DFT results

clean (111) surface of iridium, band of the umbrella of CH3 bonded to Ga (2 modes per cell) at the reacting site after the step GaMe3 → GaMe2* + Me*, 1.0 nm² surface cell by r2SCAN+rVV10 (remark: such values missed their lab check in r2SCAN+rVV10; the product may have lower forms) → lowest harmonic normal-mode frequency within the band 1158 cm-1, harmonic wavenumber of the highest mode in the band 1164 cm-1
hydroxylated (101) face of α-cristobalite (SiO<sub>2</sub>) bearing 4.9 Q³ silanols per nm², etch step (*O)SiF3 + HCl(g) + NH3(g) → *OH + NH3(g) + SiClF3(g) (HCl breaking the last Si-O back bond, with NH3 as the proton's relay; once the site has reacted with 2 HF), cell area 1.63 nm² by transition-state theory on rev-vdW-DF2//r2SCAN+rVV10 (remark: r2SCAN+rVV10 missed its lab check on barriers; a higher saddle may lie on the way; a proton is already shared or passed in the adsorbed state; the products lie above the transition state; the saddle covers only a later part of the step) → log₁₀ of the surface reaction rate constant k (s⁻¹) from the adsorbed state at 25 °C -11.9, log₁₀ of the surface reaction rate constant k (s⁻¹) from the adsorbed state at 250 °C -1.5, log₁₀ of the surface reaction rate constant k (s⁻¹) from the adsorbed state at 600 °C 4.1
5-layer stack of InSe in AbbA CaaC BccB CaaC AbbA stacking, anion positions in capital letters, lowest atomic plane first by rev-vdW-DF2 (remark: not checked against measurements; sensitive to the choice of valence shells) → interlayer gap d between layers 1 and 2 from the bottom, measured between facing atomic planes 3.012 Å, interlayer gap d between layers 2 and 3 from the bottom, measured between facing atomic planes 3.008 Å, interlayer gap d between layers 3 and 4 from the bottom, measured between facing atomic planes 3.008 Å, interlayer gap d between layers 4 and 5 from the bottom, measured between facing atomic planes 3.012 Å
Cl-doped HfS<sub>2</sub> (P3̅m1), 2.08% Cl_S, 6.2×10²⁰ cm⁻³, bulk layered structure, periodically repeated neutral impurities, r2SCAN+rVV10 lattice of the pure host, spin-orbit coupling not included by TASK on r2SCAN+rVV10 geometries (remark: not checked against measurements) → electron–dopant coupling strength (RMS matrix element × cell volume, Δk = 1.00 Å⁻¹, 0.00 eV from the CB edge) 27 eV Å³
HfZrO4 (space group Cmmm), Pd on Zr's site by r2SCAN with HSE06 band edges (remark: a charge may not be stable; such peaks were too low in GaN) → PL peak position for radiative electron capture by the -1 charge state 1.46 eV
o-HfO<sub>2</sub> (space group Pca2<sub>1</sub>), Y<sub>Hf</sub>–Ti<sub>Hf</sub> complex, charge 0, spin 1/2, about C1 symmetry, nucleus: O with 1 Ti at 1.88 Å, 1 Hf at 2.22 Å and 1 Y at 2.55 Å, 2.25 Å from the atom with the most spin by r2SCAN on HSE06 geometries (remark: a lower, rearranged state exists; the electron may be partly the host's own) → ¹⁷O nuclear quadrupole coupling e²Qq/h -5.25 MHz, ∫(ρ↑ − ρ↓) dV over the atom's Voronoi cell 0.370 electrons
wurtzite AlN (space group P63mc), Ge on Al's site next to a vacancy of Al, charge 0, spin 1, about C1 symmetry, nucleus: Ge with 4 N at 1.79 to 1.90 Å, part of the defect, 3.75 Å from the atom with the most spin by hybrid DFT (HSE06) → germanium-73 quadrupole coupling constant (QCC) 35.8 MHz, quadrupole asymmetry parameter 0.22, ∫(ρ↑ − ρ↓) dV over the atom's Voronoi cell 0.000 electrons, atomic d spin population ρ<sub>d</sub> (PAW sphere) 0.001 electrons
a single Zr adatom on monolayer 1T-ZrS2 by transition-state theory on r2SCAN+rVV10 (remark: this method missed its lab check on barriers; may depend on the cell and k-mesh; assumes that the spin changes freely along the path) → per-path rate constant for hopping in the lowest-barrier direction at 25 °C 1.3e-05 s⁻¹, per-path rate constant for hopping in the lowest-barrier direction at 100 °C 0.043 s⁻¹, per-path rate constant for hopping in the lowest-barrier direction at 250 °C 440 s⁻¹, per-path rate constant for hopping in the lowest-barrier direction at 400 °C 74000 s⁻¹